{"compound": "Hf₂B", "space_group": "R3̄m, No. 166", "method": "r2SCAN", "density of states within about 0.2 eV of the Fermi level [states/eV per atom]": 0.505}
{"compound": "Rb₂SrMgSb₂", "space_group": "P4̄m2, No. 115", "system": "constrained to the Rb₂CaMgSb₂ lattice", "method": "AK13", "theoretical smallest direct gap [eV]": 2.763}